DFT results

* Al3AsSb2 (space group P3m1), at 2 GPa: MS-PBEl cell volume per atom 26.9 A^3/atom
* Sc8Zr2MgZn (space group I4/mmm): MACE-MPA-0 (machine-learned potential) (remark: without LO-TO splitting) maximum zone-center phonon frequency (no LO-TO splitting) 260 cm⁻¹
* iron thiochromite (space group #12), -2.4% biaxial strain in the (001) plane, other dimensions held: SevenNet-0 (machine-learned potential) lowest optical-branch frequency at the BZ center (negative for an imaginary mode) 92.59 cm⁻¹
* Al$_{3}$NPAs (space group #44): DFT (r2SCAN) electron band mass 0.22 mₑ